SnPd7Sb2As2 (#139)
functional: r²SCAN
states at the Fermi level per eV per atom of its element (As 4p): 0.38